GaSb/In₀.₈₇₅Al₀.₁₂₅As₀.₇₅Sb₀.₂₅ heterostructure, pseudomorphic on GaSb(001) by HSE06+SOC -> conduction band offset ΔE_c (positive if lower in the first layer) -0.684 eV, valence band offset ΔE_v (positive if lower in the second layer) 0.371 eV, theoretical E_g(first layer) 0.589 eV, theoretical E_g(second layer) 0.276 eV
Al0.125Ga0.875N/Al0.5625Ga0.4375N on Al0.125Ga0.875N(0001) by HSE06+SOC -> conduction band offset ΔE_c (positive if lower in the first layer) 0.510 eV, theoretical E_g(first layer) 3.489 eV, theoretical E_g(second layer) 4.275 eV
PbZr0.25Ge0.75O3/PbTiO3 on GdScO3(001) by a dielectric-dependent hybrid+SOC (remark: this method failed a lab check: barrier for electrons) -> conduction band offset ΔE_c (positive if lower in the first layer) -0.367 eV
Si₁₋ₓGeₓ (x = 0.5)/Si₁₋ₓGeₓ (x = 0.84375) heterostructure, pseudomorphic on Si₀.₅Ge₀.₅(001) by HSE06+SOC -> conduction band offset ΔE_c (positive if lower in the first layer) 0.188 eV, valence band offset ΔE_v (positive if lower in the second layer) -0.361 eV, theoretical E_g(first layer) 0.968 eV, theoretical E_g(second layer) 0.794 eV